r2SCAN gives monoclinic Y<sub>4</sub>Pt<sub>3</sub>Si [Pm] a shear modulus G of 39 GPa and a modulus of elasticity of 104 GPa. r2SCAN gives monoclinic Zr<sub>5</sub>Mo [C2/m] a shear modulus G of 41 GPa and a modulus of elasticity of 108 GPa.